First-principles data

Task: estimate the rev-vdW-DF2 result for CCHCH(O)CC* → CCCHO* + CHC* on Ru(10-15) (remark: not checked against measurements).
Answer: energy of reaction with all species adsorbed separately -0.69 eV

Task: estimate the optB88-vdW//rev-vdW-DF2 result for the formation of cyclo[C(CHCH<sub>3</sub>)CHCHCHCH]* and H* from adsorbed C5H4Et on Mo(110) (remark: not checked against measurements).
Answer: energy of reaction with all species adsorbed separately -0.57 eV